Relaxed structures from a DFT study of InMe3 adsorbed on hydroxylated MgO(111), with 13.1 bridging OH per nm²

They can include metastable forms and reference structures, such as a clean host or a free molecule. Learned potentials proposed many of the starting structures, and made any amorphous part.

A slab (C3H33InMg36O48), relaxed in r2SCAN+rVV10 with the first 36 atoms held:
121
Lattice="10.2758 0 0 -5.1379 8.8991 0 0 0 30" pbc="T T F"
H 0.854 1.482 5
H 5.992 1.482 5
H 3.423 2.966 5
H 8.561 2.966 5
H 0.854 4.449 5
H 5.992 4.449 5
H -1.714 5.932 5
H 3.423 5.932 5
H 0.854 7.415 5
H 5.992 7.415 5
H -1.714 8.898 5
H 3.424 8.898 5
O 0.855 1.48 5.954
O 5.993 1.48 5.954
O 3.424 2.963 5.954
O 8.562 2.963 5.954
O 0.855 4.446 5.954
O 5.993 4.446 5.954
O -1.714 5.929 5.954
O 3.424 5.929 5.954
O 0.855 7.412 5.954
O 5.993 7.412 5.954
O -1.714 8.896 5.954
O 3.424 8.896 5.954
Mg 2.567 1.48 7.016
Mg 7.705 1.48 7.016
Mg -0.002 2.963 7.016
Mg 5.136 2.963 7.016
Mg 2.567 4.446 7.016
Mg 7.705 4.446 7.016
Mg -0.002 5.93 7.016
Mg 5.136 5.93 7.016
Mg -2.57 7.413 7.016
Mg 2.567 7.413 7.016
Mg -0.002 8.896 7.016
Mg 5.136 8.896 7.016
O 4.28 1.48 8.234
O 9.419 1.48 8.233
O 1.711 2.962 8.234
O 6.85 2.966 8.236
O -0.859 4.448 8.235
O 4.278 4.446 8.233
O 1.708 5.929 8.236
O 6.849 5.931 8.236
O -0.859 7.413 8.236
O 4.28 7.413 8.233
O -3.425 8.893 8.238
O 1.711 8.896 8.231
Mg 3.424 0.001 9.447
Mg 5.994 1.479 9.449
Mg 8.564 2.96 9.448
Mg 0.855 4.443 9.449
Mg 5.985 4.44 9.44
Mg -1.715 5.931 9.439
Mg 3.422 5.929 9.449
Mg 0.863 7.416 9.442
Mg 5.989 7.417 9.445
Mg 0.854 1.482 9.452
Mg 3.421 2.963 9.453
Mg 3.425 8.897 9.45
O 5.131 5.925 10.649
O 0.003 8.898 10.649
O 2.567 1.477 10.662
O 7.706 1.481 10.654
O -0.003 2.968 10.653
O 5.136 2.963 10.658
O 2.564 4.447 10.661
O -2.568 4.46 10.662
O -0.016 5.929 10.666
O -2.563 7.401 10.681
O 2.57 7.412 10.654
O -5.136 8.895 10.659
Mg 6.814 5.894 11.828
Mg -0.812 7.424 11.842
Mg 1.706 0.007 11.887
Mg -0.86 1.492 11.89
Mg 4.277 1.475 11.883
Mg 1.698 2.971 11.894
Mg 6.844 2.952 11.883
Mg 4.273 4.437 11.894
Mg -0.87 4.461 11.868
Mg 1.722 5.931 11.883
Mg 4.287 7.414 11.883
Mg 1.724 8.896 11.891
O 0.853 1.48 12.944
O 5.987 1.472 12.941
O -1.716 2.996 12.908
O 3.412 2.951 12.943
O 5.994 4.441 12.93
O 0.819 4.466 12.932
O 3.433 5.931 12.942
O -4.24 7.386 12.935
O 0.862 7.412 12.92
O -1.713 8.853 12.943
O 3.442 8.897 12.943
O -1.755 6.011 13.167
H -2.273 6.803 13.402
H 8.537 0.009 13.897
H 3.524 0.071 13.886
H 0.833 1.481 13.898
H 6.035 1.484 13.894
H -1.735 3.022 13.863
H 3.433 2.985 13.897
H 0.833 4.476 13.887
H 6.06 4.492 13.881
H 3.405 5.959 13.896
H 0.811 7.322 13.87
H 5.917 7.404 13.884
H 1.368 5.755 15.334
In -1.485 5.629 15.402
H 7.28 3.245 15.481
H -2.951 8.045 15.458
H -1.297 2.824 15.783
C 0.573 6.195 15.94
H 6.251 6.696 15.872
H 0.705 7.281 15.934
C -2.068 3.58 15.953
C -3.015 7.098 16.002
H 8.026 3.607 17.03
H 0.734 5.866 16.97
H -2.899 7.328 17.064

A slab (C3H33InMg36O48), relaxed in r2SCAN+rVV10 with the first 36 atoms held:
121
Lattice="10.2758 0 0 -5.1379 8.8991 0 0 0 30" pbc="T T F"
H 0.854 1.482 5
H 5.992 1.482 5
H 3.423 2.966 5
H 8.561 2.966 5
H 0.854 4.449 5
H 5.992 4.449 5
H -1.714 5.932 5
H 3.423 5.932 5
H 0.854 7.415 5
H 5.992 7.415 5
H -1.714 8.898 5
H 3.424 8.898 5
O 0.855 1.48 5.954
O 5.993 1.48 5.954
O 3.424 2.963 5.954
O 8.562 2.963 5.954
O 0.855 4.446 5.954
O 5.993 4.446 5.954
O -1.714 5.929 5.954
O 3.424 5.929 5.954
O 0.855 7.412 5.954
O 5.993 7.412 5.954
O -1.714 8.896 5.954
O 3.424 8.896 5.954
Mg 2.567 1.48 7.016
Mg 7.705 1.48 7.016
Mg -0.002 2.963 7.016
Mg 5.136 2.963 7.016
Mg 2.567 4.446 7.016
Mg 7.705 4.446 7.016
Mg -0.002 5.93 7.016
Mg 5.136 5.93 7.016
Mg -2.57 7.413 7.016
Mg 2.567 7.413 7.016
Mg -0.002 8.896 7.016
Mg 5.136 8.896 7.016
O 4.277 1.479 8.238
O 9.419 1.48 8.235
O 1.711 2.962 8.236
O 6.848 2.962 8.234
O -0.857 4.445 8.235
O 4.279 4.446 8.232
O 1.711 5.932 8.232
O 6.849 5.929 8.232
O -0.857 7.413 8.234
O 4.281 7.416 8.236
O -3.427 8.897 8.236
O 1.71 8.896 8.235
Mg 0.855 1.478 9.439
Mg 3.429 2.964 9.444
Mg 8.558 2.962 9.448
Mg 5.992 4.445 9.449
Mg 0.852 4.458 9.438
Mg -1.716 5.93 9.448
Mg 3.423 5.932 9.448
Mg 5.991 7.405 9.443
Mg -1.711 8.894 9.448
Mg 5.994 1.479 9.453
Mg 0.855 7.416 9.453
Mg 3.42 8.897 9.451
O 2.565 4.454 10.645
O -2.57 7.409 10.648
O 0.003 0.01 10.668
O 5.135 0 10.664
O 2.554 1.481 10.681
O 7.71 1.478 10.656
O 0.005 2.954 10.661
O 5.132 2.961 10.661
O 7.705 4.445 10.655
O -0.003 5.931 10.658
O 5.133 5.926 10.652
O 2.569 7.415 10.662
Mg 1.694 3.015 11.816
Mg -3.439 8.852 11.848
Mg 6.863 0.003 11.895
Mg -0.839 1.482 11.873
Mg 4.292 1.479 11.892
Mg 6.861 2.959 11.888
Mg 4.276 4.437 11.879
Mg -0.867 4.459 11.886
Mg 1.705 5.94 11.894
Mg 6.841 5.917 11.887
Mg -0.86 7.418 11.885
Mg 4.276 7.399 11.887
O 3.39 0.016 12.947
O 8.603 0.01 12.939
O 5.998 1.482 12.945
O 3.368 2.932 12.94
O -1.681 2.954 12.914
O 0.847 4.446 12.923
O 5.982 4.427 12.94
O -1.721 5.941 12.94
O 3.417 5.913 12.941
O 0.852 7.428 12.944
O 5.987 7.4 12.91
O 0.946 1.466 13.167
H 1.887 1.58 13.396
H 8.566 0.006 13.894
H 5.989 1.521 13.899
H 8.577 2.898 13.868
H 3.411 3.105 13.88
H 0.85 4.34 13.872
H 6.011 4.47 13.894
H -1.736 5.903 13.894
H 3.448 5.936 13.895
H 0.861 7.391 13.898
H -4.278 7.494 13.861
H -1.702 8.792 13.893
H 7.913 1.478 15.287
In 0.471 1.388 15.399
H 2.029 3.755 15.481
H -3.262 7.848 15.595
H 5.278 7.5 15.736
H 3.045 2.35 15.849
C 8.682 1.964 15.892
H 8.511 3.043 15.863
C 2.056 2.794 16.001
C -4.212 8.217 15.992
H 8.528 1.65 16.927
H 1.965 3.005 17.069
H -4.122 8.208 17.082

The free adsorbate (C3H9In), relaxed in r2SCAN+rVV10:
13
C3H9In
In -0.002 0 -0.034
C -0.542 -2.1 -0.037
H -0.673 -2.438 0.994
H 0.236 -2.711 -0.494
H -1.482 -2.265 -0.562
C -1.548 1.519 0.037
H -2.488 1.15 -0.371
H -1.245 2.413 -0.507
H -1.721 1.805 1.077
C 2.088 0.581 -0.038
H 2.452 0.62 0.992
H 2.697 -0.143 -0.578
H 2.228 1.568 -0.479
